B3LYP-D4/C-PCM predicts that the third transition structure along the Si–N scission pathway for the aqueous reaction of H3PO4 with silicon nitride modeled as a Si(NHSiH3)3-NH2 cluster (3 further explicit waters, etchant at 1 mol/L, associative path; at this point: Si-N breaks) has a Si-N bond distance (bond to the leaving group) of 2.880 Å and a modulus of the imaginary frequency ωi of 46 1/cm.

LC-ωPBE-D3(BJ)/SMD//B3LYP-D4 predicts that the aqueous cleavage of the Ge-Ge bond of Ge(GeH3)(OH)2-GeH3 (a cluster model of germanium) by water (helped by NH3) (3 further explicit waters, etchant at 1 mol/L, associative path) (remark: this method missed its lab check) has a Gibbs free energy of the reactant complex relative to the separated reactants at 25 °C of 16.5 kJ mol⁻¹, a ΔG of the first intermediate (adduct) vs. separated reactants at 25 °C of 56.6 kJ mol⁻¹, a ΔG(separated reactants → TS2) for Ge–Ge bond cleavage at 25 °C of 104.9 kJ mol⁻¹, a free energy of intermediate 2, with the bond cleaved and a new group on the centre, relative to the isolated reactants at 25 °C of 95.0 kJ mol⁻¹, a G(TS3, H transfer) − G(isolated reactants) at 25 °C of 109.4 kJ mol⁻¹ and a G_rel of the product complex (25 °C, reference: infinitely separated reactants) of 9.9 kJ mol⁻¹.

PBEsol predicts that interstitial O solute at the asymmetric Σ17 grain boundary in fluorite-phase CoSi2 with boundary planes (1 -5 5) and (-7 -1 1) and misorientation angle 61.9° (ML-potential energy ranking 55 of 77 (1 = lowest energy), solute loading 0.99 atoms per nm²) (remark: not checked against measurements; may depend on the cell's size) has an energy of segregation from the most favourable site in bulk CoSi2 (negative if exothermic) of 0.29 eV.

r2SCAN ΔSCF gives Ge on Si's site next to P on Si's site in alpha-quartz SiO2 (P3221) (charge +1, atom: Ge with 4 O at 1.72 to 1.80 Å, part of the defect) (remark: such values missed their lab check) a Ge 2p binding energy minus that of germanium substituting for silicon in charge state 0 of 1.28 eV, a Ge 2p initial-state CLS vs. Ge_Si (q = 0) of 1.30 eV and a final-state relaxation contribution to the Ge 2p BE shift (reference: Ge on the Si sublattice at charge 0) of -0.02 eV.